a threefold-coordinated Ge defect (bonded to three Ge) to which H is added, near the interface of SiO₂ on (001)-oriented Ge (0.7 Å into the Ge from interface 1) was studied in hybrid DFT (HSE06) (remark: one site in one model; a lower structure may be missing; not checked against measurements), where its binding energy (positive if bound) relative to interstitial H 7.0 Å into the Ge (Fermi level at the VBM of Ge) equals 2.02 eV, its binding energy (positive if bound) relative to interstitial H 7.0 Å into the Ge (Fermi level at mid-gap of Ge) equals 2.02 eV and its binding energy (positive if bound) relative to interstitial H 7.0 Å into the Ge (Fermi level at the CBM of Ge) equals 1.40 eV.